Computed values

The initial uptake of tricarbonyl(1,3-cyclohexadiene)ruthenium after the inhibitor bis(dimethylamino)dimethylsilane (100 Pa; a layer with a one-molecule gap in each cell wherever it stays) on adsorbate-free TiN(100) paired with non-crystalline SiO2 bearing 4.1 OH per square nanometre (partial pressure of the precursor: 10 Pa) was studied in transition-state theory on r2SCAN+rVV10 (no better than guessing on published processes) (remark: this method missed its lab check on sticking probabilities; first steps on ideal surfaces, not a film's selectivity; one patch of a glass that a learned potential made; the limits are for a further step that takes 1 s or no time; the slab has a lower form; this approach missed its lab check on selectivity; uptake on SiO2 may be too high; uptake on TiN(100) is rough), where its lower bound on log₁₀(r_TiN(100)/r_SiO2) at 150 °C equals 12.3, its lower bound on log₁₀(r_TiN(100)/r_SiO2) at 250 °C equals 10.2, its lower bound on log₁₀(r_TiN(100)/r_SiO2) at 350 °C equals 8.7, its upper limit of log10 of the uptake rate on TiN(100) over that on SiO2 at 150 °C equals 15.1, its upper limit of log10 of the uptake rate on TiN(100) over that on SiO2 at 250 °C equals 12.0 and its upper limit of log10 of the uptake rate on TiN(100) over that on SiO2 at 350 °C equals 12.1.